First-principles data

When Ca3(BO3)2 (space group P-1) is calculated with HSE06 hybrid DFT, the calculated least direct gap is 5.84 eV and the calculated band gap with spin-orbit coupling is 5.84 eV.
When BaMgCdBr6 (space group No. 163) is calculated with HSE06 hybrid DFT, the calculated least direct gap is 4.77 eV, the calculated band gap with spin-orbit coupling is 4.63 eV and the calculated least direct gap with spin-orbit coupling is 4.63 eV.
When C13H8Cu2N3O4 (space group No. 9) is calculated with HSE06 hybrid DFT, the calculated least direct gap is 3.20 eV.
When Na4CoTeO6 (space group P2/c) is calculated with HSE06 hybrid DFT, the calculated least direct gap is 3.44 eV and the calculated band gap with spin-orbit coupling is 3.37 eV.
When AuAsO4 (space group Cc) is calculated with HSE06 hybrid DFT, the calculated least direct gap is 3.56 eV, the calculated band gap with spin-orbit coupling is 3.48 eV and the calculated least direct gap with spin-orbit coupling is 3.54 eV.
When KAgHgBr4 (space group No. 11) is calculated with r²SCAN+rVV10, the calculated least direct gap is 2.02 eV and the calculated band gap with spin-orbit coupling is 1.97 eV.
When C12H20Ca2CuN6O22 (space group No. 2) is calculated with HSE06 hybrid DFT, the calculated least direct gap is 3.97 eV.
When Cs2RbMnF6 (space group No. 87) is calculated with HSE06 hybrid DFT, the calculated least direct gap is 3.59 eV.
When Pb3Se2Br2 (space group C2/m) is calculated with HSE06 hybrid DFT, the calculated least direct gap is 1.69 eV, the calculated band gap with spin-orbit coupling is 1.14 eV and the calculated least direct gap with spin-orbit coupling is 1.14 eV. When Pb3Se2Br2 (cubic) is measured, the band gap is 1.48 eV.
When SrYAuSe2S (space group No. 63) is calculated with HSE06 hybrid DFT, the calculated least direct gap is 2.08 eV, the calculated band gap with spin-orbit coupling is 2.03 eV and the calculated least direct gap with spin-orbit coupling is 2.03 eV.
We ran HSE06 hybrid DFT on Sr2YPaAs4 (space group No. 10) and found that its calculated least direct gap is 0.75 eV, its calculated band gap with spin-orbit coupling is 0.67 eV and its calculated least direct gap with spin-orbit coupling is 0.67 eV.
When LaYSe3 (space group Pmmn) is calculated with HSE06 hybrid DFT, the calculated least direct gap is 1.16 eV and the calculated band gap with spin-orbit coupling is 1.13 eV.
When MnIn2F8 (space group No. 12) is calculated with r²SCAN+U, the calculated least direct gap is 2.33 eV.
When SnGeO4 (space group No. 109) is calculated with GW (G0W0@r²SCAN), the calculated least direct gap is 3.58 eV, the quasiparticle weight at valence top is 0.78, the quasiparticle weight at conduction bottom is 0.84, the calculated band gap with spin-orbit coupling is 3.59 eV and the calculated least direct gap with spin-orbit coupling is 3.59 eV.
We ran HSE06 hybrid DFT on sodium tellurite (space group No. 14) and found that its calculated least direct gap is 4.47 eV, its calculated band gap with spin-orbit coupling is 4.39 eV and its calculated least direct gap with spin-orbit coupling is 4.44 eV.
We ran HSE06 hybrid DFT on Cs2AcUS4 (space group No. 10) and found that its calculated least direct gap is 0.82 eV.